{"compound": "orthorhombic CaTi₂O₄", "space_group": "Cmcm", "system": "applied [100]–[001] shear of +4.5%", "method": "r2SCAN", "average nearest-neighbor distance [Å]": 2.044, "minimum distance from O to its nearest neighbors [Å]": 1.967, "longest O bond length in the first coordination shell [Å]": 2.436}
{"compound": "Sc2Mn4SiGeC2", "space_group": "Amm2", "method": "PBEsol+DMFT", "largest screened d-shell local moment in the paramagnetic phase [μB]": 1.058, "max. instantaneous d moment [μB]": 2.178, "m*/m_band": 2.333}
{"compound": "tetragonal Zr₃Ru₂Fe", "space_group": "P4/mmm", "system": "P = 12 GPa", "method": "PBEsol", "calculated energy band gap [eV]": 0.00}
{"compound": "orthorhombic CFN", "space_group": "Imm2", "system": "P = 2 GPa", "method": "r2SCAN+D3(BJ)", "length of lattice vector c [Å]": 5.171, "mass density [g/cc]": 1.842, "average nearest-neighbor distance [Å]": 1.185, "minimum distance from N to its nearest neighbors [Å]": 1.154, "longest N bond length in the first coordination shell [Å]": 1.154, "(V − V0)/V0 [%]": -15.19}
{"compound": "Ir8Ag", "space_group": "I4/mmm", "method": "HSE06", "density of states within about 0.2 eV of the Fermi energy [states/eV per atom]": 0.662}
{"compound": "rhombohedral CdZnSeTe", "space_group": "R3m", "method": "HSE06", "volume per atom [Å³/atom]": 29.0}
{"compound": "tetragonal Cs₂SrCdSb₂", "space_group": "P4̄m2", "method": "PET-OMAD-S (machine-learned potential)", "lowest zone-center optical phonon frequency (negative if imaginary) [cm⁻¹]": 43.11}
{"compound": "orthorhombic Ge₂Si₂C", "space_group": "Imm2", "method": "GFN1-xTB (tight binding)", "density of states within about 0.2 eV of the Fermi energy [states/eV per atom]": 0.106}